Computed values

Within r2SCAN on r2SCAN+rVV10 geometries, a surface Ru atom (bonded to H and 9 Ru; 1.2 Å below the adsorbate-free surface's top heavy atom) beside the adsorbed product of the step H2O → OH* + H* (H2O dissociates at a bond to H) on Ru(0001) with one hcp-bound O atom per four top-layer Ru atoms (2×2 periodicity) (θ = 0.99 nm⁻²) (remark: the product may have lower forms) is found to have a Ru Bader charge (ground state) of 0.05 e and a QTAIM charge of Ru in the presence of the core hole, including the hole's charge of -0.25 e.